* clean Ir(100) surface after uptake of 6.8 F atoms/nm², 1.18 nm^2 surface supercell: r2SCAN+rVV10 N$_{broken}$ (back bonds, per cell) 0
* rutile O$_{2}$Ti [P4$_{2}$/mnm], $\mathrm{Rh_{Ti}}$, charge 0, spin 1/2, about C2h symmetry, nucleus: Rh with 6 O at 1.95 to 2.00 Å, part of the defect and with the most spin: HSE06 (remark: transition-metal guests' couplings missed their lab check; the orbital term is left out, and may be large) isotropic ¹⁰³Rh hyperfine coupling a 39.1 MHz, anisotropic ¹⁰³Rh hyperfine constant b (A∥ = a + 2b) 22.2 MHz
* monoclinic O$_{2}$Zr, $\mathrm{Ti_{Zr}}$, total magnetic moment 1 μB for q = +1 and 0 μB for q = 0: DD-r2SCAN (remark: the same atoms are lower as another defect) configuration-coordinate difference ΔQ between the q = +1 and q = 0 equilibrium geometries 2.68 amu^½ Å, maximum ionic displacement between the +1 and 0 charge states 0.25 Å
* α-GaN, $\mathrm{Ca_{Ga}}$–$\mathrm{Si_{Ga}}$ complex, charge 0, C1 symmetry, atom: the defect's Si, with 4 N as neighbours: r2SCAN Einstein frequency along the stiffest axis (all other atoms fixed) 591 cm^-1, ν̃_E (intermediate-stiffness axis, all other atoms fixed) 536 cm^-1, lowest principal Einstein frequency of the atom with the rest of the lattice held fixed 516 cm^-1
* reaction RuCp2* → Ru(cyclo[CCHCHCHCH])(Cp)* + H* on Ru(10-15) precovered with 8.9 O per nm², cell cross-section 1.69 nm^2: harmonic transition-state theory on r2SCAN+rVV10//rev-vdW-DF2 (remark: the same calculation in rev-vdW-DF2 missed its lab check on clean surfaces' barriers; the layer has a lower arrangement that the search missed; the layer rearranges into a higher form than its reference, and a lower one may exist; the search may have missed a lower arrangement of the layer; may be too fast, as any rise to the separated fragments isn't counted) log10 of the reactive uptake coefficient at 300 °C, excluding site blocking by the layer 0.0
* Si$_{3}$H$_{8}$* → SiH$_{3}$SiH$_{2}$* + SiH$_{3}$* on NbSi$_{2}$(10$\bar{1}$2) with Si termination and a CH$_{3}$O precoverage of 7.8 per nm², cell cross-section 1.53 nm^2: harmonic transition-state theory on RPBE//rev-vdW-DF2 (remark: the surface itself rearranges; an adsorbed state may be short-lived; it may split as it lands; only an estimate, as no saddle converged; the reactant is unbound in this method, so this means little) log10 k$_{fwd}$ (s⁻¹) at 200 °C -15.7, log10 k$_{fwd}$ (s⁻¹) at 300 °C -11.3, log10 k$_{fwd}$ (s⁻¹) at 400 °C -8.1
* 4-layer GaS with stacking sequence AbbA-BccB-CaaC-AccA, sites labeled bottom to top, uppercase for anions and lowercase for cations: LDA (remark: not checked against measurements) electrostatic potential offset of layer 2 relative to layer 1 (averaged over each layer's atoms, layers labelled from the bottom) -17.8 mV, electrostatic potential offset of layer 3 relative to layer 2 (averaged over each layer's atoms, layers labelled from the bottom) -23.2 mV, electrostatic potential offset of layer 4 relative to layer 3 (averaged over each layer's atoms, layers labelled from the bottom) -5.5 mV
* Pca2₁ ZrO$_{2}$ with 6.25% In on cation sites, compensated by vacancies on 1.56% of O sites, Zr$_{30}$In$_{2}$O$_{63}$ SQS supercell, one configuration, matched to the polar phase's (111) plane at -2% biaxial strain, own lowest-energy orientation: HSE06 on r2SCAN+rVV10 geometries (remark: not checked against measurements) energy relative to the polar orthorhombic Pca2_1 film 0.1 meV per formula unit
* alpha-cristobalite SiO$_{2}$ (101) surface carrying 4.9 × 10¹⁴ single silanols/cm², band of the O-C stretch of CH2 bonded to C and O (mixed with the skeletal bend at CH2 bonded to C and O; rock of CH2 bonded to C and O; the lower in wavenumber of 2 such; one mode per cell) at the reacting site after the step O-HfCl3* + glycol → O-HfCl2(OCH2CH2OH)* + HCl (earlier: HfCl4 binds at O-H and loses Cl as HCl), supercell cross-section 1.6 nm²: PBEsol (remark: not checked against measurements; another conformer than in r2SCAN+rVV10; the product may have lower forms) infrared intensity I$_{⊥}$ (per cell, field perpendicular to the surface plane) 140 km/mol
* amorphous In-Ga-Zn oxide (In:Ga:Zn = 2:1:3), Zn atom (bonded to 5 O; 3.12 Å from the defect) at an O vacancy holding one H (charge +1; as H on metal; the missing O was bonded to 4 In; nearest metals In at 2.1 Å, In at 2.2 Å, In at 2.4 Å, In at 2.7 Å and Zn at 3.0 Å): r2SCAN (remark: not checked against measurements; a learned potential made the glass; without the cell's charged background, about 0.2 eV higher per unit of positive charge; with the core hole its sign may differ) initial-state Zn 1s core-level binding energy shift relative to the Zn average in the defect-free film -0.15 eV, initial-state Zn 1s core-level shift (CLS) from the same atom's binding energy in the pristine structure 0.09 eV
* amorphous Si$_{3}$N$_{4}$ functionalized with NH$_{2}$ (4.3/nm²) and NH (4.3/nm²), etch step (*N)SiF3 + H2O(g) → *NH + SiF3(OH)(g) (H2O breaking the last Si-N back bond; once the site has reacted with 2 HF), Si site, reactant r(Si-F) = 1.58, 1.58, 1.58 Å and r(Si-N) = 1.67 Å, rupture of the 1.67 Å bond, A$_{cell}$ = 1.16 nm²: RPBE//r2SCAN+rVV10 (remark: r2SCAN+rVV10 missed its lab check on barriers; a lower path may exist; its edge-sharing tetrahedra may be unusually reactive; one patch of a glass that a learned potential made; one site of one small amorphous model; the surface is metastable, as it has a lower form) E$_{act}$ (adsorbed reactants → TS) 1.37 eV, saddle-point energy relative to the separated-reactant asymptote 1.33 eV, reverse barrier height measured from the adsorbed product state 1.80 eV
* zinc-blende GaAs [F-43m], As on Ga's site next to B on Ga's site, in its lowest form at each charge: DD-r2SCAN trace of the relaxation volume tensor for q = +2, E$_{F}$ at the VBM -14.1 Å3, relaxation volume ΔV$_{rel}$ of the +2 charge state, Fermi energy at the conduction band edge 22.4 Å3, minimum dE_f/dε over defect orientations for biaxial tensile strain in the (001) plane, q = +2, E$_{F}$ at the VBM 73 meV/%, maximum dE_f/dε over defect orientations for biaxial tensile strain in the (001) plane, q = +2, E$_{F}$ at the VBM 81 meV/%, dE_f/dε for uniaxial stress ∥ [110] (ε > 0 in tension, q = +2, E$_{F}$ = E$_{VBM}$, min. over orientations) 34 meV/%, formation energy change per unit tensile strain under [110] uniaxial stress, highest value over orientations, q = +2, E$_{F}$ at the valence band maximum 41 meV/%